Calculated properties

According to HSE06, WC-type niobium nitride in No. 187 (-3% uniaxial strain along [11-20], other dimensions held) has a strain energy of 20.95 meV/atom and a uniaxial stress (tension positive) of -21.84 GPa.